* GeO4Si [I-4], neutral oxygen vacancy (V_O), cell size N_atoms = 30: DFT-PBE average outward movement of the atoms coordinating the defect site -0.294 Å, largest displacement of a host atom 0.611 Å